the aqueous cleavage of the Si-Si bond of Si(OH)F2-SiH3 (a cluster model of silicon) by water, 3 further explicit waters, in pure water, an alternative to the lowest path found, associative path / PBE0-D3(BJ)/SMD//B3LYP-D4 (remark: this method missed its lab check) / Gibbs energy barrier at 25 °C (largest rise from the reactants or any minimum reached first) 92.1 kJ/mol
the gas-phase dissociative ionization e⁻ + C3F6 → C2F3⁺ + CF3 + 2 e⁻, parent molecule: hexafluoropropene / ωB97M-V//ωB97X-D3(BJ) (remark: a ground state's spin is unsure) / thermochemical threshold energy at 0 K 14.65 eV
iodine transfer from ScI3* to the Sc/Si-terminated ScSi(010) surface (c < a < b axis convention) to give ScI2* and I* / rev-vdW-DF2 (remark: this method missed its lab check) / activation barrier from the adsorbed reactant 0.78 eV / energy of the transition state relative to the gas-phase reactant -3.44 eV
HfO2(-111) (monoclinic, clean surface), Ti atom (bonded to 4 Cl, and to O of the surface) of intact adsorbed TiCl4, θ = 0.76 nm⁻² / r²SCAN ΔSCF on r²SCAN+rVV10 geometries (remark: not checked against measurements; less sure for a transition metal in a compound) / initial-state part of the Ti 2p3/2 shift (relative to Ti bonded to 4 Cl in gaseous TiCl4) -0.07 eV
In-Ga-Zn oxide (amorphous, 1:3:2 metal atomic ratio), In atom (bonded to 5 O; to 6 O without the defect; 2.23 Å from the defect) at an O vacancy (charge +2; the missing O was bonded to 1 In, 1 Ga and 1 Zn; nearest metals In at 2.2 Å, Ga at 2.5 Å, Zn at 2.7 Å, Zn at 3.0 Å and Ga at 3.8 Å) / r²SCAN (remark: not checked against measurements; a learned potential made the glass; includes a lasting rearrangement of the glass; without the cell's charged background, about 0.2 eV higher per unit of positive charge; with the core hole its sign may differ) / initial-state In 1s binding-energy shift (relative to its element's mean in the defect-free film) 0.23 eV / initial-state In 1s binding-energy shift (relative to the same atom without the defect) 0.26 eV
perovskite SrHfO3 with 1 Mg for Hf and 2 La for Sr in 8 formula units, lowest arrangement found, stress-free, space group P1, pseudocubic axes a ≤ b ≤ c / PBEsol on r²SCAN+rVV10 geometries (remark: not checked against measurements) / mean Born effective charge of Sr along a 2.54 e / mean Born effective charge of Sr along b 2.59 e / mean Born effective charge of Sr along c 2.53 e / mean Born effective charge of La along a 3.83 e / mean Born effective charge of La along b 3.99 e / mean Born effective charge of La along c 4.34 e
ZrO2(-111) (monoclinic, hydroxylated, bridging OH at 4.5 nm⁻²), C atom (in C5H7O2; bonded to H and 2 C) of reacted acetylacetone (enol) (split into C5H7O2 (on Zr) and H (on O)), θ = 0.75 nm⁻² / HSE06 ΔSCF on r²SCAN+rVV10 geometries (remark: its lab check passed, but had no case like this; other products may be lower) / core-level C 1s binding energy (from the vacuum level of the adsorbate-free surface, calibrated to one measured line) 289.03 eV
gaseous Si(CH3)3(OCH(CH2N(CH3)2)(CH3)) / PBE0-D3(BJ) / longest C-N distance 1.45 Å / Si-O distance 1.65 Å / Si-C distance 1.87 Å